Computed values

1. the reaction CHCHCHCHC* → CHCHCH* + CHC* on Si-terminated PtSi(011) (axes b < a < c): harmonic transition-state theory on rev-vdW-DF2 (remark: this method missed its lab check on barriers) log10 of the site-normalized backward rate constant in s⁻¹ at unit coverages, 300 °C 1.9
2. bare TiN(100) slab, reaction [C6H6N]* + Zr(NMe2)4 → NMe2* + [C6H6N]Zr(NMe2)3* (Zr(NMe2)4 = tetrakis(dimethylamido)zirconium) at a full inhibitor layer of aniline (bound by aniline → C6H6N* + ½ H2; 4.5 per nm²), less one molecule per cell,, 1.78 nm² supercell, gas pressure 10 Pa: transition-state theory on rev-vdW-DF2//r2SCAN+rVV10 (remark: not checked against measurements; a product has no bond to the surface, and might desorb; an unconfirmed saddle; other bonds change too; the product can fall back, so it assumes a further step that takes 1 s; with estimated vibrations) log10(net TOF / s⁻¹) at 150 °C, without competing reactions -22.8, log10(net TOF / s⁻¹) at 250 °C, without competing reactions -22.4, log10(net TOF / s⁻¹) at 350 °C, without competing reactions -22.1
3. coincidence interface of Ir(111) with β-Si3N4(0001), 25:3 coincidence cell, rotation angle 30°, Si$_{3}$N$_{4}$ strained by 3.2% and 3.2%: r2SCAN+rVV10 (remark: the same calculation in r2SCAN missed its lab check; an idealized interface) W$_{adh}$ 2.90 J/m²
4. slab model of the monoclinic HfO$_{2}$ (001) surface (P21/c, free-standing, 6 cation layers), 2×1 cell, bare, doped with 1 La for Hf and 1 interstitial H per 53 Å² cell, dopants in the outermost cation layer: r2SCAN+rVV10 (remark: not checked against measurements) energy of solution of hexagonal La$_{2}$O$_{3}$ with uptake of H$_{2}$O and formation of monoclinic HfO$_{2}$ -2.584 eV per La, change in E$_{vac}$(dopant side) − E$_{vac}$(far side) due to doping -1.10 eV
5. transfer of one hydrogen atom from NH$_{3}$* to the surface, leaving NH$_{2}$*, on Ir(111) initially covered with 1.2 EtCp groups/nm², surface cell area 1.61 nm²: optB88-vdW//rev-vdW-DF2 (remark: the same calculation in rev-vdW-DF2 missed its lab check on clean surfaces' barriers) E$_{a}$ from the adsorbed reactant 1.21 eV, activation barrier for the back reaction starting from separately adsorbed products 0.74 eV
6. clean Rh(111), B atom (bonded to 3 Cl, and to Rh of the surface) of intact adsorbed BCl3, surface coverage 1.01 nm⁻²: r2SCAN+rVV10 (remark: at best metastable, as a reacted form is lower) smallest bond length d(B–Cl) 1.88 Å, B-Cl bond length (max) 1.89 Å, r(B_ads–Rh_surf) 2.02 Å, vertical distance above the highest heavy atom of the adsorbate-free surface 2.0 Å
7. O$_{2}$ interstitial in amorphous In-Zn oxide with a cation ratio of In:Zn = 2:1, charge 0, as a triplet O2 molecule, with O bonded to no metal, and O bonded to In at 2.56 Å: DFT-r2SCAN (remark: a learned potential made the glass) O–O bond length 1.219 Å, highest defect-mode frequency in the harmonic, fixed-host approximation 1450 cm-1, average Bader charge of those O atoms -0.12 e
8. 180°-twisted (antiparallel) SnSe$_{2}$ bilayer whose stacking slides from AbC AcB to AbC BaC, stacking written from the bottom layer up, anion sites capitalized: optB86b-vdW (remark: not checked against measurements; sensitive to the choice of valence shells) E$_{b}$ 21.35 meV/Å^2, sliding energy barrier 25.27 meV per unit cell, sliding energy barrier per unit area 1.989 meV/Å^2, ideal interlayer shear strength 454 MPa
9. gas-phase reaction SiBr3CH3 → SiBr2CH2 + HBr: rev-vdW-DF2//PBE0-D3(BJ) (remark: the same calculation in ωB97M-V missed its lab check on main-group barriers; the saddle lies below the separated products) ΔH‡_298 (single step) 282.2 kJ/mol
10. gas-phase dissociation SiMe3Cl → SiMe2Cl + CH3: PBE0-D3(BJ)//ωB97X-D3(BJ) (remark: not checked against measurements) energy required to break the bond at T = 0 K 3.81 eV
11. gas-phase oxidative addition of HCl to Rh(Me-amd)(CO)$_{2}$ to give RhH(Me-amd)Cl(CO)$_{2}$, Me-amd: N,N'-dimethylacetamidinate: r2SCAN-D4//ωB97X-D3(BJ) (remark: the same calculation in ωB97M-V missed its lab check on transition metals' reaction enthalpies; a species has a lower, rearranged form; the path may end in a higher isomer of the product) enthalpy change of the reaction at 298 K -32.0 kJ/mol
12. bare Mo(110), C atom (in C4H10Al; bonded to 3 H and C; 3.3 Å above the adsorbate-free surface's top heavy atom) of reacted AlEt3 (split into C4H10Al (on Mo) and C2H5 (on Mo)), coverage 0.89 per nm²: PBEsol ΔSCF on r2SCAN+rVV10 geometries (remark: not checked against measurements; other products may be lower) core-level C 1s binding-energy shift (relative to C bonded to 3 H and C in gaseous AlEt3, after adding the adsorbate-free surface's work function) -1.08 eV
13. gaseous Me2SO⁺, doublet, cation of: dimethyl sulfoxide: ωB97X-D3(BJ) zero-point energy 2.171 eV
14. 4H-SiC, chlorine replacing carbon (Cl$_{\mathrm{C}}$), hexagonal C site, spin moment 1 μB in charge state 0 and 0 μB in charge state -1: HISS configuration coordinate displacement ΔQ for the 0/-1 transition 1.04 amu^½ Å, largest single-atom relaxation between charge states 0 and -1 0.13 Å
15. clean Cu(111), reaction MoCl5 → MoCl5* (between the inhibitors) at a full inhibitor layer of butanethiol (bound by BuSH → C4H9S* + ½ H2; 6.1 per nm²), less one molecule per cell,, 1.48 nm² supercell: rev-vdW-DF2//r2SCAN+rVV10 (remark: not checked against measurements) energy of the adsorbed products relative to the separated reactants -1.00 eV
16. single manganese adatom on the hydrogen-terminated (111) surface of silicon (one hydrogen atom per top-layer atom): rev-vdW-DF2 (remark: the same calculation in r2SCAN+rVV10 missed its lab check on metal adatoms; the adatom is metastable, as it's lower once it enters or rearranges the surface) E$_{ads}$ (vs. isolated atom, negative = bound) -1.093 eV
17. gas-phase reaction Ru(cyclo[CHCHCHCHN])(EtCp) + Si(OH)4 → Ru(OSi(OH)3)(EtCp) + cyclo[CHCHCHCHNH], second reactant: a molecular model of a silanol, in a model with no Si-H; surface modeled: silica: ωB97M-V//ωB97X-D3(BJ) (remark: not checked against measurements; the new group bends back onto the metal, which a surface may not allow) enthalpy change of the reaction at 298 K 130.2 kJ/mol, free enthalpy of reaction Δ$_{r}$G at 100 °C and 1 bar 127.8 kJ/mol, free enthalpy of reaction Δ$_{r}$G at 200 °C and 1 bar 127.9 kJ/mol, free enthalpy of reaction Δ$_{r}$G at 300 °C and 1 bar 128.2 kJ/mol, free enthalpy of reaction Δ$_{r}$G at 400 °C and 1 bar 128.7 kJ/mol
18. polar orthorhombic (Pca21) Hf0.5Zr0.5O2 with Ce on 12.5% of the cation sites, (001) film at +2% biaxial strain, one quasi-random Hf14Zr14Ce4O64 cell, single domain, axis 1 the long one and 3 along the polarization as counted from fluorite: r2SCAN+rVV10 (remark: not checked against measurements) elastic stiffness coefficient c11 (Voigt notation) 239 GPa, elastic stiffness coefficient c22 (Voigt notation) 358 GPa, elastic stiffness coefficient c33 (Voigt notation) 340 GPa, elastic stiffness coefficient c23 (Voigt notation) 114 GPa, elastic stiffness coefficient c13 (Voigt notation) 74 GPa, elastic stiffness coefficient c12 (Voigt notation) 79 GPa
19. the gas-phase dissociative ionization e⁻ + HfHF2 → HfHF⁺ + F + 2 e⁻: r2SCAN-D4//ωB97X-D3(BJ) (remark: not checked against measurements) thermochemical reaction threshold ΔE(0 K) 14.28 eV
20. dissociative electron capture by gaseous GeF$_{3}$Br to give GeF$_{3}$ + Br⁻: ωB97M-V//ωB97X-D3(BJ) (remark: not checked against measurements) thermochemical reaction threshold ΔE(0 K) 0.06 eV
21. aqueous reaction in which a water molecule cleaves the B-O bond of BF$_{2}$-OSi(OH)$_{3}$ (model cluster for borosilicate glass), associative route in pure H₂O, 3 explicit waters in addition to the reactants: DLPNO-CCSD(T)/CBS//B3LYP-D4 plus ωB97M-V/SMD solvation (remark: this method missed its lab check) overall free-energy barrier ΔG‡ (25 °C, largest climb from the reactants or any earlier minimum) 42.6 kJ/mol, decadic logarithm of the Eyring–Polanyi rate per bond in s⁻¹ at 25 °C in neat water 5.3
22. gas-phase dissociative electron attachment e⁻ + Ti(NH2)2(NMe2)2 → Ti(NH2)2(NMe2)⁻ + NMe2: ωB97M-V//ωB97X-D3(BJ) (remark: not checked against measurements; a ground state's spin is unsure; spin-contaminated) thermochemical reaction threshold ΔE(0 K) 3.17 eV
23. low-cristobalite SiO$_{2}$ (101) facet terminated by single silanols at 4.9/nm², O atom (in a molecule with no bond to the surface; bonded to H and C; donating an H bond to O) of intact adsorbed EtCOOH, surface coverage 0.61 nm⁻²: HSE06 ΔSCF on r2SCAN+rVV10 geometries (remark: its lab check passed, but had no case like this) E$_{B}$(O 1s) (adsorbate-free surface E$_{vac}$ = 0, calibrated to one experimental line) 539.35 eV, O 1s binding energy shift relative to the substrate peak 1.40 eV
24. bare W(110), inhibitor layer of butyl(dimethylamino)dimethylsilane (bound by SiMe2(nBu)(NMe2) → SiC8H20N* + ½ H2), 1.48 nm² cell, 0.7 molecules per nm²: r2SCAN+rVV10 work function φ 3.78 eV
25. am-In$_{2}$O$_{3}$, In atom (bonded to 4 O; 3.84 Å from the defect) at an O vacancy (charge +2; the missing O was bonded to 3 In; nearest metals In at 2.4 Å, In at 2.6 Å, In at 2.8 Å, In at 3.8 Å and In at 3.9 Å): DFT-r2SCAN (remark: such values missed their lab check, which had only other elements; a learned potential made the glass) ¹¹⁵In NQCC (C_Q) -236 MHz, asymmetry η$_{Q}$ of the quadrupole coupling tensor 0.45
26. polar orthorhombic (Pca21) HfO$_{2}$ with Y on 6.25% of the cation sites and compensating vacancies on 1.56% of the O sites, stress-free, Hf$_{30}$Y$_{2}$O$_{63}$ SQS supercell, one configuration: DFT-r2SCAN a-axis lattice constant 5.261 Å, b-axis length 5.046 Å, c 5.088 Å
27. aqueous half-reaction [Co(NH3)(H2O)5]³⁺ + e⁻ ⇌ [Co(NH3)(H2O)5]²⁺: r2SCAN-D4/SMD//B3LYP-D4 with 12 explicit outer waters (remark: the method's mean absolute error on like measurements is 0.30 V) standard-state reduction potential referenced to SHE 0.94 V
28. amorphous InGaZnO4 of low density (5.53 g/cm³), Ga atom (with a share of the trapped electrons; neighbours O at 1.96, 1.97 and 1.97 Å; nearest metal Zn at 2.66 Å; 1.22 Å from the defect) at an O vacancy (charge 0; the missing O was bonded to 2 Ga and 2 Zn; nearest metals Ga at 1.2 Å, Zn at 1.8 Å, Zn at 1.9 Å, Ga at 2.6 Å and Ga at 2.9 Å): DFT-r2SCAN (remark: a learned potential made the glass) increase in s-electron count within the atomic sphere relative to the same atom without the defect 0.15
29. polar orthorhombic (Pca21) HfO2 with Er on 6.25% of the cation sites and compensating vacancies on 1.56% of the O sites, (111) film at +2% biaxial strain, one quasi-random Hf30Er2O63 cell: HSE06 on r2SCAN+rVV10 geometries (remark: not checked against measurements; 4f levels left out) computed bandgap energy (counting any defect levels) 5.0 eV
30. the reaction 2 Ni(tmeda)Cl2(g) + 8 SiHCl3(g) → Ni2Si(s) + 2 tmeda(g) + 7 SiCl4(g) + 4 H2(g), tmeda: tetramethylethylenediamine: RPBE//rev-vdW-DF2 (remark: this method missed its lab check, putting depositions too far uphill) reaction energy (electronic) -3.04 eV, Δ$_{r}$G at 200 °C, p$_{i}$ = 1 bar for every gas -4.82 eV, Δ$_{r}$G at 300 °C, p$_{i}$ = 1 bar for every gas -5.11 eV, Δ$_{r}$G at 400 °C, p$_{i}$ = 1 bar for every gas -5.41 eV
31. initially bare CoSi2(111), ending in a Si-Co-Si trilayer, after adsorbing 12.8 F per nm², reaction F(g) → F(surface), 1.10 nm² surface cell: rev-vdW-DF2//r2SCAN+rVV10 (remark: not checked against measurements; a rebuilt layer, which a real surface needn't reach) integral reaction energy at this coverage, averaged from zero coverage -5.19 eV
32. vacancy-compensated Co-doped HfO$_{2}$ (monoclinic, P21/c) with 3.12% Co on cation sites and 1.56% vacancies on O sites, stress-free, Hf$_{31}$CoO$_{63}$ SQS supercell, one configuration: r2SCAN+rVV10 (remark: not checked against measurements) relative energy with respect to the ferroelectric Pca2_1 phase -46.5 meV per formula unit